Calculated properties

At the HSE06-D3(BJ)//r²SCAN+rVV10 level, the etch step *InCl2 + Cl2(g) → *InCl2-Cl + Cl (on 1 As) (Cl2 splitting its Cl-Cl bond; once the site has reacted with 2 Cl2) on clean InAs(110) (1.57 nm² surface cell) (remark: not checked against measurements; a higher saddle may lie on the way; a lower path may exist; other bonds change too; the product isn't quite the equation's; the saddle covers only a later part of the step; the saddle covers only part of the step; the saddle may be that of another motion) shows a barrier height for the reverse reaction of 1.76 eV. According to DFT (r2SCAN), a dangling bond on an As atom bonded to two Ga atoms and one In atom close to the In0.5Ga0.5As(110)/Al2O3 interface (1.0 Å into the In0.5Ga0.5As from interface 1, the upper (110) face of In0.5Ga0.5As against Al2O3, total charge 0, reaction: among the atoms of As• + HF, a step that breaks As-H and forms As-H) (remark: one path at one site in one model; a more direct path may be much lower; not checked against measurements) has a backward barrier of 2.22 eV. According to HSE06-D3(BJ)//r²SCAN+rVV10 with a CCSD(T) cluster correction, the etch step (*O)SiF3 + SF4(g) → *OSF3 + SiF4(g) (SF4 breaking the last Si-O back bond; once the site has reacted with 2 HF) on OH-terminated amorphous SiO2 (4.1 OH nm⁻²) (surface Si with pre-reaction bonds to F of 1.56, 1.57 and 1.57 Å and to O of 1.60 Å, of which the 1.60 Å one breaks, lateral cell area 1.45 nm²) (remark: r2SCAN+rVV10 missed its lab check on barriers; one patch of a glass that a learned potential made; one site of one small amorphous model; the surface is metastable, as it has a lower form) has a reverse activation energy relative to the adsorbed products of 0.26 eV. At the HISS level, a dangling bond on a Ge atom back-bonded to three O atoms near the interface between nitrided GeO2 and Ge(001) (5.1 Å into the amorphous GeO2 from interface 1, total charge 0, reaction: Ge• + H2O → Ge-OH + H) (remark: one path at one site in one model; the released atom ends up bonded, not free; an end point may not be fully relaxed; more than one step, with one saddle converged; the path dips below its end; not checked against measurements) shows a backward barrier of 1.74 eV. According to DFT (r2SCAN), an O dangling bond (backed by one Si) near the interface of SiO2 on Si(001) (model 3) (5.3 Å into the amorphous SiO2 from interface 1, total charge 0, reaction: O-H + H′2 → O-H′ + HH′) (remark: one path at one site in one model; the products have a lower arrangement; the same calculation in HSE06 missed its lab check) has a backward barrier of 2.82 eV and an energy change of the reaction (products minus reactants) of -0.06 eV. According to DFT (r2SCAN), oxygen vacancy near the a-SiO2/a-InGaZnO4 interface (0.8 Å into the amorphous InGaZnO4 from interface 1, total charge +2, reaction: among the atoms of H in the O vacancy + H on a nearby anion, a step that breaks Zn-O, Zn-O, O-H and Si-H and forms Ga-O, Zn-O, Zn-O, O-H and Si-H) (remark: one path at one site in one model; a more direct path may be much lower; an end point may not be fully relaxed; only one step of a longer route, starting from an intermediate; not checked against measurements) has a backward barrier of 0.87 eV. According to HSE06-D3(BJ)//r²SCAN+rVV10, the etch step (*Si)Si(OH)3 + H2O(g) → *SiH + Si(OH)4(g) (H2O breaking the last Si-Si back bond; once the site has reacted with 2 H2O) on hydrogen-passivated Si0.5Ge0.5(100)-2×1 surface with a single H bonded to every dimer atom (Si site with initial bond lengths Si–O 1.63, 1.64, 1.64 Å and Si–Si 2.35 Å, 2.35 Å bond cleaved, 1.22 nm² cell) (remark: r2SCAN+rVV10 missed its lab check on barriers; may include the relief of strain in an etched pit; one random arrangement of the alloy) has a reverse activation energy relative to the adsorbed products of 2.27 eV. According to hybrid DFT (HSE06), three-coordinated Ge defect (2 × Ge, 1 × O neighbors) near the interface of Ge(001) with SiO2 (0.6 Å into the Ge from interface 1, total charge 0, reaction: Ge• + NH3 → Ge-NH2 + H) (remark: one path at one site in one model; the bonds that change differ from those named; the released atom ends up bonded, not free; not checked against measurements) has a backward barrier of 0.35 eV. At the r²SCAN+rVV10 level, the reaction SiH3(NiPr2) → SiH3* + NiPr2* (dissociative adsorption) on Ta(110) clean surface (1.23 nm² surface cell) (remark: this method missed its lab check on barriers; a barrierless path may exist; a lower path may exist; other bonds change too) shows a reverse activation barrier E_a(rev) of 1.69 eV. At the HSE06-D3(BJ)//r²SCAN+rVV10 level, the reaction Hf(NMe2)4 → Hf(NMe2)3* + NMe2* (dissociative adsorption) on clean AlN(10-10) (0.93 nm² surface cell) (remark: r2SCAN+rVV10 missed its lab check on barriers; a barrierless path may exist; a higher saddle may lie on the way; a lower path may exist; crowded by its periodic images; the saddle covers only a later part of the step; the saddle covers only part of the step) shows a reverse activation barrier E_a(rev) of 0.19 eV. According to RPBE, a Ge dangling bond with mixed back-bonding (two Si, one Ge) near SiO2-covered relaxed Si0.75Ge0.25(001) (0.9 Å into the Si0.75Ge0.25 from interface 1, total charge 0, reaction: Ge-H → bare Ge + H in a nearby bond) (remark: one path at one site in one model; the products have a lower arrangement; the same calculation in HSE06 missed its lab check) has a backward barrier of 0.19 eV and an energy change of the reaction (products minus reactants) of 1.70 eV. At the r²SCAN+rVV10 level, the etch step *RuO3 + *Cl → RuO3Cl(g) (the Ru is an adatom, and takes Cl from the terrace) on Ru(10-10) with 1.1 Cl per nm² on its terrace (0.92 nm² cell) (remark: not checked against measurements; its electronic state is in doubt; r2SCAN+rVV10's magnetism here may be an artefact; the saddle may be that of another motion) shows a reverse activation energy from the adsorbed products of 0.45 eV. At the hybrid DFT (HSE06) level, a Ge dangling bond with mixed back-bonding (two Si, one Ge) near SiO2-covered relaxed Si0.25Ge0.75(001) (0.9 Å into the Si0.25Ge0.75 from interface 1, total charge 0, reaction: Ge• + H2O → Ge-OH + H) (remark: one path at one site in one model; the released atom ends up bonded, not free; the products have a lower arrangement; not checked against measurements) shows a backward barrier of 0.45 eV and an energy change of the reaction (products minus reactants) of 0.65 eV. At the rev-vdW-DF2//r²SCAN+rVV10 level, the reaction Mo(CO)6 → Mo(CO)5* + CO* (dissociative adsorption) on bare Mo(110) (1.12 nm² cell) (remark: r2SCAN+rVV10 missed its lab check on barriers; a higher saddle may lie on the way; the saddle covers only a later part of the step; the saddle covers only part of the step) shows a reverse activation barrier E_a(rev) of 0.37 eV. According to DFT (r2SCAN), near-interface trivalent silicon (two Si back bonds, one O back bond), HfO2/SiO2 bilayer on Si(001) (0.6 Å into the Si from interface 1, the upper (001) face of Si against SiO2, total charge +1, reaction: Si-H → bare Si + H in a nearby bond) (remark: one path at one site in one model; the products have a lower arrangement; the same calculation in HSE06 missed its lab check) has a backward barrier of 0.55 eV. According to HISS, a near-interface Ge dangling bond with three Ge back-bonds at Al2O3/Ge(001) (0.7 Å into the Ge from interface 1, the upper (001) face of Ge against Al2O3, total charge 0, reaction: among the atoms of Ge-H + HF, a step that breaks Ge-F, Ge-H, Ge-O, Al-O, O-Al and O-H and forms Ge-O, Ge-O, Ge-F, Al-O, Al-O, Al-F and H-H) (remark: one path at one site in one model; a more direct path may be much lower; an end point may not be fully relaxed; may include a change elsewhere in the stack; the climb out of an intermediate well exceeds this barrier; more than one step, with one saddle converged; not checked against measurements) has a backward barrier of 1.17 eV. According to r²SCAN+rVV10, the etch step (*Ge)2(*GeBr)GeBr + F(g) → (*Ge)2GeBrF + *GeBr• (F• breaking the Ge-Ge dimer bond) on (2×1) Ge(100) with Br on every dimer atom, one each (1.28 nm² surface cell) (remark: this method missed its lab check on barriers; a barrierless path may exist; any barrier to the etchant's arrival is left out; its electronic state is in doubt; semilocal DFT tends to lower or remove radicals' barriers; the saddle covers only a later part of the step; the saddle covers only part of the step) has a barrier height for the reverse reaction of 0.14 eV. At the hybrid DFT (HSE06) level, an O vacancy near the amorphous SiO2/β-Ga2O3(-201) interface (0.4 Å into the amorphous SiO2 from interface 1, total charge +1, reaction: H in the O vacancy → the vacancy + H on a nearby anion) (remark: one path at one site in one model; an end point may not be fully relaxed; the climb out of an intermediate well exceeds this barrier; more than one step, with one saddle converged; the products have a lower arrangement; not checked against measurements) shows a backward barrier of 0.25 eV. At the ωB97M-V//r²SCAN+rVV10 level, the reaction O-H* + ZnCl2 → O-ZnCl* + HCl (first ligand exchange) on β-Ga2O3(010), hydroxylated, terminal OH 5.8 nm⁻², bridging OH 5.8 nm⁻² (1.37 nm² surface cell) (remark: r2SCAN+rVV10 missed its lab check on barriers; a higher saddle may lie on the way; a lower path may exist; the saddle covers only a later part of the step; the saddle covers only part of the step) shows a reverse activation energy from the adsorbed products of 0.67 eV. At the r²SCAN+rVV10 level, the reaction OH* + EtSH → SEt* + H2O (surface group's replacement) on hydroxylated bixbyite In2O3(111), with 3.4 bridging OH per nm² (1.78 nm² cell) (remark: not checked against measurements; a barrierless path may exist; a higher saddle may lie on the way; the saddle covers only a later part of the step; the saddle covers only part of the step) shows a reverse activation energy from the adsorbed products of 0.45 eV. At the DFT (r2SCAN) level, a near-interface C dangling bond with three Si neighbours in SiO2 on the polar 4H-SiC surfaces (0.8 Å into the 4H-SiC from interface 2, the C face, (000-1), of 4H-SiC against SiO2, total charge 0, reaction: C-F → bare C + F in a nearby bond) (remark: one path at one site in one model; the products have a lower arrangement; a lower spin state wasn't relaxed; not checked against measurements) shows a backward barrier of 0.13 eV. At the HSE06-D3(BJ)//r²SCAN+rVV10 level, the reaction O-H* + ZnMe2 → O-ZnMe* + CH4 (first ligand exchange) on hexagonal wurtzite ZnO(0001) surface hydroxylated with 5.6 bridge-bonded OH per nm² (1.08 nm² surface cell) (remark: r2SCAN+rVV10 missed its lab check on barriers; a higher saddle may lie on the way; the polar slab has an unscreened field; the saddle covers only a later part of the step; the saddle covers only part of the step) shows a reverse activation energy from the adsorbed products of 0.90 eV. According to RPBE//r²SCAN+rVV10, the reaction NH3(g) + H* → NH2* + H2(g) (exchange with a surface group; the molecule's H atom bonds to the surface group's H atom, and the rest of the molecule stays on the surface) at a surface In atom on InN(0001):H (three-quarters of the surface atoms H-terminated, A = 1.30 nm² per cell) (remark: not checked against measurements; a higher saddle may lie on the way; the barrier may be largely the molecule's release from another site; the saddle covers only a later part of the step; the saddle covers only part of the step; the saddle may be that of another motion) has a reverse activation energy from the adsorbed products of 0.33 eV. At the r²SCAN+rVV10 level, oxygen vacancy near the a-Al2O3/a-SiO2 interface (0.9 Å into the amorphous SiO2 from interface 1, total charge 0, reaction: Si-Si + a free H atom → Si• + H-Si, or a bridge of H) (remark: one path at one site in one model; not checked against measurements) shows a backward barrier of 0.38 eV. At the HSE06-D3(BJ)//r²SCAN+rVV10 with a ωB97M-V cluster correction level, the etch step (*Si)3SiH + Br(g) → (*Si)3Si• + HBr(g) (Br• taking H) on Si(111), with one H on each top Si atom (1.15 nm² cell) (remark: r2SCAN+rVV10 missed its lab check on barriers; a barrierless path may exist; semilocal DFT tends to lower or remove radicals' barriers; the product is barely a minimum; the saddle may be that of another motion) shows a reverse activation energy relative to the adsorbed products of 0.00 eV and an effective barrier (largest energy rise from an earlier to a later state along the pathway, including desorption) of 0.14 eV. According to RPBE, a Si dangling bond (backed by two Si and one Ge, a centre of the Pb family) near the interface of SiO2 on Si0.5Ge0.5(001) strained to Si (0.9 Å into the Si0.5Ge0.5 from interface 1, total charge 0, reaction: Si• + H2O → Si-OH + H) (remark: one path at one site in one model; the bonds that change differ from those named; the released atom ends up bonded, not free; may include a change elsewhere in the stack; not checked against measurements) has a backward barrier of 1.04 eV. According to HSE06-D3(BJ)//r²SCAN+rVV10, the etch step *Mg + *OH + HCl(g) + H2O(g) → *Mg-Cl + H2O(g) + H2O(g) (HCl turning OH into H2O, with H2O as the proton's relay) on hydroxylated MgO(111) with 13.1 OH per nm² in bridging sites (0.91 nm² surface cell) (remark: not checked against measurements; a higher saddle may lie on the way; a lower path may exist; the saddle covers only a later part of the step; the saddle covers only part of the step; the saddle may be that of another motion) has an activation barrier in the backward direction from an intermediate of 0.41 eV. According to hybrid DFT (HSE06), V_O near the interfaces of SiO2 on polar-terminated Al0.25Ga0.75N (1.4 Å into the amorphous SiO2 from interface 1, the metal face, (0001), of Al0.25Ga0.75N against SiO2, total charge +1, reaction: H in the O vacancy → the vacancy + H on a nearby anion) (remark: one path at one site in one model; the products have a lower arrangement; not checked against measurements) has a backward barrier of 1.82 eV and an energy change of the reaction (products minus reactants) of 1.18 eV. According to r²SCAN+rVV10, the etch step *Ru + *Br → RuBr(g) (the Ru is an adatom, and takes Br from the terrace) on RuAl(110) surface carrying 1.0 Br atoms per nm² on its terrace (1.00 nm² surface cell) (remark: not checked against measurements; its electronic state is in doubt; r2SCAN+rVV10's magnetism here may be an artefact) has a reverse activation energy from the adsorbed products of 0.22 eV. At the r²SCAN+rVV10 level, the ligand transfer F* + BFCl2 → Cl* + BF2Cl, which hands Cl to a top Li atom (originally bonded to 5 F) on LiF(100) (1.18 nm² cell) (remark: this method missed its lab check on barriers; a higher saddle may lie on the way; a lower path may exist; the saddle covers only a later part of the step; the saddle covers only part of the step) shows a reverse activation energy from the adsorbed products of 0.33 eV. According to hybrid DFT (HSE06), a Si dangling bond (backed by three Si) near the interface of HfO2 on Si(001) (0.6 Å into the Si from interface 1, the upper (001) face of Si against HfO2, total charge 0, reaction: Si-H + HF → Si-F + H2) (remark: one path at one site in one model; an end point may not be fully relaxed; more than one step, with one saddle converged; the path dips below its end; not checked against measurements) has a backward barrier of 1.71 eV. According to r²SCAN+rVV10, the oxygen vacancy near the interface between amorphous Al2O3 and SnO(001) (2.7 Å into the amorphous Al2O3 from interface 1, total charge 0, reaction: the O vacancy + H2 → 2 H on its cations) (remark: one path at one site in one model; the products have a lower arrangement; not checked against measurements) has a backward barrier of 1.52 eV and an energy change of the reaction (products minus reactants) of -1.03 eV.